Simulation summary

Compound	Space group	System	Functional	Result
Fe<sub>3</sub>Co<sub>4</sub>Pd	Pm, No. 6	(001) plane strained biaxially by -1.5%	DFT (PBEsol)	longest distance from Pd to its first shell of neighbours 3.145 Å; strain normal to the (001) plane 2.414 %
CoCu<sub>5</sub>Pd<sub>3</sub>	Imm2, No. 44	-	DFT (PBEsol)	longest distance from Pd to its first shell of neighbours 2.689 Å